DFT results

wurtzite AlN (space group P63mc), Os on Al's site, charge -1, spin 1, about C3v symmetry, nucleus: N with 3 Al at 1.87 Å and 1 Os at 2.17 Å, 2.17 Å from the atom with the most spin / PBEsol on HSE06 geometries / isotropic hyperfine parameter A_iso of ¹⁴N -0.77 MHz / axial part b of the ¹⁴N hyperfine interaction (A∥ = a_iso + 2b) -0.37 MHz / ¹⁴N nuclear quadrupole coupling constant 2.09 MHz / Voronoi spin population of the atom 0.034 electrons